Se on O's site in monoclinic HfO2 in P21/c (charge 0, on the O site with 3 Hf at 2.04 to 2.14 Å, atom: O with 3 Hf at 2.03 to 2.29 Å, 2.8 Å from the defect) was studied in r²SCAN ΔSCF (remark: such values missed their lab check), where its oxygen 1s core-electron binding energy minus its value at the same site in the defect-free lattice equals -0.40 eV, its O 1s XPS chemical shift vs. the mean of all oxygen sites in the defect-free crystal equals -0.64 eV, its O 1s BE shift due to initial-state effects, relative to the same lattice site in the pristine bulk equals -0.24 eV and its final-state contribution to the O 1s core-level shift relative to the same site in the perfect crystal equals -0.16 eV.
the isolated neutral Ti–W diatomic system (lowest electronic state found) was studied in scalar-relativistic r²SCAN, where its gap from the lowest to the next electron configuration found with the atoms 2 Å apart equals 0.46 eV.
Within CCSD(T) with measured sublimation enthalpies and rev-vdW-DF2's formation energy of the solid, the reaction Ni(tmeda)Cl2(g) + 5/2 SiH4(g) → NiSi2(s) + tmeda(g) + 1/2 SiCl4(g) + 5 H2(g) (tmeda: tetramethylethylenediamine) is found to have a ΔH_rxn(298 K) of -1.72 eV.
Within r²SCAN + T-matrix and Boltzmann transport, Sr on Si's site in 4H-SiC in P63mc (4H polytype, quasi-cubic (k) Si site, charge -2, no free-carrier scattering, 1e20 defects/cm³) (remark: this method missed its lab check on dopants that give free carriers) is found to have a mode-averaged phonon scattering rate at 2 THz due solely to defect-induced mass disorder of 0.38 ns⁻¹, a mode-averaged phonon scattering rate at 3 THz due solely to defect-induced mass disorder of 2.5 ns⁻¹, a mode-averaged phonon scattering rate at 4 THz due solely to defect-induced mass disorder of 13 ns⁻¹, a mode-averaged phonon scattering rate at 6 THz due solely to defect-induced mass disorder of 250 ns⁻¹, a mode-averaged phonon scattering rate at 8 THz due solely to defect-induced mass disorder of 100 ns⁻¹ and a mode-averaged phonon scattering rate at 12 THz due solely to defect-induced mass disorder of 58 ns⁻¹.
Within DD-PBE0 on r²SCAN+rVV10 geometries, anatase-type TiO2 containing 2 interstitial H and 1 Ti-site Sr for every 16 formula units (lowest arrangement found, stress-free, space group C2) (remark: not checked against measurements) is found to have a theoretical band gap E_g of 3.6 eV.
the gas-phase reaction ReCp(CO)2(NMe3) → ReCp(CO)2 + NMe3 was studied in PBE0-D3(BJ), where its reactant Re-N distance to the leaving group equals 2.239 Å, its Wiberg-Mayer bond order to the leaving group (total) equals 0.39, its relaxed force constant of the bond that breaks equals 149 N/m, its QTAIM charge of the leaving ligand in the reactant equals 0.13 e and its bond snapping energy (electronic, unrelaxed fragments) equals 196 kJ mol⁻¹.
A Co interstitial in zinc-blende Ge0.5Si0.5 in F-43m, no. 216 was studied in r²SCAN (remark: a lower state may be missing), where its number of singly occupied orbitals in the +1 charge state equals 2, its number of singly occupied orbitals in the 0 charge state equals 1, its number of singly occupied orbitals in the -1 charge state equals 0.0, its local magnetic moment on the Co atom in charge state +1, within its PAW sphere equals 1.73 μ_B and its local magnetic moment on the Co atom in charge state 0, within its PAW sphere equals 1.08 μ_B.
Within ωB97M-V//ωB97X-D3(BJ), the gas-phase electron-impact dissociative ionization CoS + e⁻ → Co⁺ + S + 2e⁻ (remark: not checked against measurements) is found to have a minimum energy thermochemically required for the reaction at 0 K of 10.89 eV.
Within a collision-limit estimate on PBE0-D3(BJ), the gas-phase reaction Ru(CO)3(tBu-dad) → Ru(CO)3 + tBu-dad (tBu-dad: 1,4-di-tert-butyl-1,4-diazabutadiene) (remark: not checked against measurements) is found to have an upper-limit estimate of log10(k_∞ / s⁻¹) at T = 200 °C of -8.0, an upper-limit estimate of log10(k_∞ / s⁻¹) at T = 300 °C of -2.9 and an upper-limit estimate of log10(k_∞ / s⁻¹) at T = 400 °C of 0.7.
Within r²SCAN, an O atom (bonded to 1 In, 1 Ga and 1 Zn; to 1 In, 1 Ga and 2 Zn without the defect; 3.17 Å from the defect) at an O vacancy holding one H (charge +1; as H on metal; the missing O was bonded to 3 In and 1 Zn; nearest metals Zn at 1.8 Å, In at 2.2 Å, In at 2.4 Å, In at 2.6 Å and In at 3.2 Å) in non-crystalline In–Ga–Zn oxide with [In]:[Ga]:[Zn] = 2:1:2 (remark: such values missed their lab check; a learned potential made the glass) is found to have an oxygen-17 quadrupolar coupling C_Q of -3.69 MHz and a quadrupolar asymmetry parameter η_Q of 0.64.
The etch reaction 1/2 Y2O3(s) + 3 HCl(g) + NH3(g) → YCl3(NH3)(g) + 1.5 H2O(g) of crystalline Y2O3 in Ia-3 was studied in HSE06-D3(BJ)//r²SCAN+rVV10 (remark: only r2SCAN+rVV10 has a lab check's verdict), where its overall reaction energy, normalised to the number of atoms removed equals -0.29 eV.
Within r²SCAN+rVV10//rev-vdW-DF2, CoCp2 adsorbed on Co/Si-terminated CoSi(100) (remark: the same calculation in rev-vdW-DF2 missed its lab check on binding energies; the energy of spin polarization is rev-vdW-DF2's; the slab's lower magnetic state isn't used) is found to have a Gibbs free energy change on adsorption (harmonic) at 200 °C and 10 Pa of 0.10 eV, a Gibbs free energy change on adsorption (harmonic) at 300 °C and 10 Pa of 0.38 eV and a Gibbs free energy change on adsorption (harmonic) at 400 °C and 10 Pa of 0.66 eV.
An O atom (bonded to 2 Sn at 1.95 to 1.97 Å with an angle of 134°; 3.1 Å into the rutile SnO2 from the interface) in a stack of amorphous SiO2 on rutile SnO2(101) was studied in HSE06 (remark: one small model of the interface), where its ground-state intrinsic atomic orbital (IAO) charge on the oxygen atom equals -0.94 e.
A Zn atom (bonded to 4 O; 3.58 Å from the defect) at an O vacancy holding one H (charge +1; as H on metal; the missing O was bonded to 1 In, 1 Ga and 2 Zn; nearest metals Zn at 1.6 Å, In at 2.0 Å, Ga at 2.5 Å, Zn at 3.1 Å and Zn at 3.3 Å) in amorphous In-Ga-Zn oxide (In:Ga:Zn = 1:1:2) was studied in r²SCAN (remark: such values missed their lab check; a learned potential made the glass; includes a lasting rearrangement of the glass), where its ⁶⁷Zn NMR quadrupolar coupling parameter C_Q equals 16.9 MHz and its quadrupolar asymmetry parameter η_Q equals 0.62.
Within HSE06 on r²SCAN+rVV10 geometries, zb-Al0.67Sc0.33N with 12.5% of the cations replaced by Be and 4.17% of the N sites left vacant for charge compensation (stress-free, one quasi-random Al26Sc16Be6N46 cell) (remark: this method missed its lab check) is found to have a theoretical band gap E_g (counting any defect levels) of 2.7 eV.
Nb incorporated on the Ga sublattice in β-Ga2O3 in C2/m, no. 12 (octahedral Ga site, charge +2, no free-carrier scattering, averaged over directions) was studied in PBEsol (partly with r²SCAN force constants) + T-matrix and Boltzmann transport (remark: the same calculation in r2SCAN missed its lab check on dopants that give free carriers; the defect's scattering is probably a little low), where its defect concentration for a 10% reduction in lattice thermal conductivity at 300 K equals 4e+19 per cm³ and its defect concentration for a 50% reduction in lattice thermal conductivity at 300 K equals 7.2e+20 per cm³.
Within PBE0-D3(BJ)//ωB97X-D3(BJ), the gas-phase dissociative electron attachment e⁻ + SnMe2(NH2) → SnMe2⁻ + NH2 (remark: not checked against measurements) is found to have a minimum energy thermochemically required for the reaction at 0 K of 1.34 eV.
Within RPBE, hydrogen interstitial at the Σ5 (310)[001] symmetric tilt GB in IrAl (CsCl structure type) (one solute atom per 0.85 nm²) (remark: not checked against measurements) is found to have a Rice-Wang change in cleavage work per impurity atom (negative when embrittling), impurity at its minimum-energy site on either cleaved surface of -0.83 eV.
A Zn atom (bonded to 4 O; 3.05 Å from the defect) at interstitial H (charge -1; as H on metal; nearest metals Zn at 1.7 Å, Zn at 1.8 Å, Zn at 2.7 Å, Zn at 3.1 Å and Zn at 3.2 Å) in non-crystalline In–Ga–Zn oxide with [In]:[Ga]:[Zn] = 5:1:6 was studied in HSE06 on r²SCAN geometries (remark: such values missed their lab check; a learned potential made the glass; usually not the lowest form at this charge), where its ⁶⁷Zn NMR quadrupolar coupling parameter C_Q equals -22.6 MHz.
Within RPBE//r²SCAN+rVV10, a full inhibitor layer of trichloro(propyl)silane (bound by Si(nPr)Cl3 → SiC3H7Cl* + 2 Cl*) on clean Ru(0001) surface (1.57 nm² cell, 1.3 molecules per nm²) (remark: r2SCAN+rVV10 missed its lab check on layers' densities and losses; the first product reacted further) is found to have a mean ΔE_r per molecule of -1.59 eV and a re-adsorption reaction energy of the least strongly bound molecule of -1.55 eV.
the gas-phase dissociation HfH3(SH)⁺ (rearranged) → HfH3 + SH⁺ was studied in ωB97M-V//ωB97X-D3(BJ) (remark: not checked against measurements), where its ΔE_diss(0 K) equals 5.81 eV.
the reaction BF* + H* → HF* + B* on Rh(211) was studied in rev-vdW-DF2 (remark: this method missed its lab check), where its activation energy relative to the separately adsorbed reactants equals 1.87 eV.
Within r²SCAN+rVV10, clean RuAl(110) with adsorbed SOCl2 (coverage 1.00 per nm², reacted: split into SO (on Al and Ru) and 2 × Cl (on Al and Ru), 2 S-Cl bonds opened) (remark: this method missed its lab check; other products may be lower) is found to have a reactive adsorption energy E_ads vs. gas-phase adsorbate (more negative = stronger binding) of -6.74 eV.
the gas-phase reaction GaMe2(OtBu) → GaMe(OtBu) + Me was studied in PBE0-D3(BJ) (remark: not checked against measurements), where its bond-breaking enthalpy at 298 K equals 300.0 kJ mol⁻¹ and its entropy of reaction at 298 K and 1 bar equals 162 J/(mol K).
Within transition-state theory on rev-vdW-DF2//r²SCAN+rVV10, the reaction O-H* + SiMe3(NMe2) → O-SiMe3* + HNMe2 (SiMe3(NMe2) = (dimethylamino)trimethylsilane) on β-Si3N4(0001) slab carrying 6.0 OH and 6.0 NH surface groups per nm² (1.50 nm² cell, gas at 10 Pa) (remark: this method missed its lab check on sticking probabilities; a higher saddle may lie on the way; the saddle covers only part of the step; the slab has a lower form) is found to have an Arrhenius activation energy E_a with the adsorbed state as initial state, T = 250 °C of 0.79 eV, a decadic logarithm of the rate coefficient in s⁻¹ for reaction out of the adsorbed state at 250 °C of 3.1, a log10 of the rate constant of the reverse reaction in s⁻¹ at 250 °C of -0.9 and a log10 of the reactive sticking coefficient at 250 °C of -6.5.
the aqueous cleavage of the Si-O bond of Si(OSiH3)2F-OSiH3 (a cluster model of SiO2) by H3PO4 with H3O⁺ (3 further explicit waters, etchant at 1 mol/L, its parts already together, associative path) was studied in LC-ωPBE-D3(BJ)/SMD//B3LYP-D4 (remark: this method missed its lab check), where its free energy of the pre-reaction complex with respect to the isolated reactants at 25 °C equals 16.2 kJ mol⁻¹, its free energy of the Si–O bond-forming transition state TS1 relative to the isolated reactants at 25 °C equals 51.8 kJ mol⁻¹, its ΔG for forming the first intermediate, an adduct, from the separate reactants at 25 °C equals 39.4 kJ mol⁻¹, its second-intermediate free energy referenced to the free reactants (adduct, 25 °C) equals 53.2 kJ mol⁻¹, its G(TS3, Si-O breaking) − ΣG(isolated reactants) at 25 °C equals 57.1 kJ mol⁻¹ and its Gibbs free energy change from the separated reactants to the product complex at 25 °C equals 30.4 kJ mol⁻¹.
gaseous SF5Br (name: bromopentafluorosulfur) was studied in ωB97M-V//ωB97X-D3(BJ), where its Br(4p) character of the attached electron's orbital at the anion's equilibrium geometry equals 44 %, its F(2p) character of the attached electron's orbital at the anion's equilibrium geometry equals 26 %, its S(3s) character of the attached electron's orbital at the anion's equilibrium geometry equals 20 %, its S(3p) character of the attached electron's orbital at the anion's equilibrium geometry equals 8 % and its root-mean-square radius of the excess electron's orbital at the optimized anion geometry equals 1.9 Å.
phenol adsorbed on Si(100)-(2×1), with one OH and one H on each dimer, and every OH on the same side of the row (coverage 0.85 per nm², intact) was studied in RPBE-D3//r²SCAN+rVV10 (remark: not checked against measurements), where its electronic adsorption energy ΔE_ads, exothermic negative equals -0.75 eV.
Within LDA, titanium-doped tetragonal-phase Hf0.5Zr0.5O2 (P42/nmc), doping level 3.12% of cation sites (stress-free, one quasi-random Zr16Hf15TiO64 cell) (remark: the same calculation in r2SCAN+rVV10 missed its lab check) is found to have an energy referenced to the polar Pca21 structure of 34.2 meV per formula unit.
Within ωB97M-V//ωB97X-D3(BJ), the gas-phase dissociative electron attachment e⁻ + BCl2(acac) → BCl2⁻ + acac (acac: acetylacetonato) (remark: not checked against measurements) is found to have a minimum energy thermochemically required for the reaction at 0 K of 4.41 eV.
Within r²SCAN+rVV10, the reaction Si2H6(g) → Si2H5* + H* (dissociative adsorption; Si2H5 goes to the Ge atom and H to the Si atom) at the two atoms of one dimer (bare Si and bare Ge) on clean Si0.75Ge0.25(001)-(2×1) with a_in-plane = a_Si (ε = −1.0%) (2.36 nm² cell) (remark: this method missed its lab check on barriers; one random arrangement of the alloy) is found to have an activation energy from the adsorbed state of 0.28 eV, an apparent activation energy (TS relative to the separated reactants) of -0.36 eV, an activation energy of the reverse reaction of 1.80 eV and an effective energy barrier (largest climb from any state to any later state on the path) of 0.28 eV.
A Ga atom (neighbours O at 1.78, 1.84, 1.84 and 1.95 Å; nearest metal Zn at 2.95 Å; 4.88 Å from the defect) at an O vacancy (charge +1; the missing O was bonded to 1 In and 2 Ga; nearest metals Ga at 1.8 Å, Ga at 1.9 Å, In at 2.7 Å, Zn at 3.4 Å and In at 3.5 Å) in non-crystalline In–Ga–Zn oxide with [In]:[Ga]:[Zn] = 1:3:2 was studied in r²SCAN (remark: a learned potential made the glass; this form is never the stable one in HSE06), where its s-channel spin population in the atom's projector augmented-wave sphere equals 0.001 electrons, its spin-up minus spin-down p occupancy of the atom's PAW sphere equals 0.003 electrons and its n_d↑ − n_d↓ in the atom's PAW sphere equals 0.002 electrons.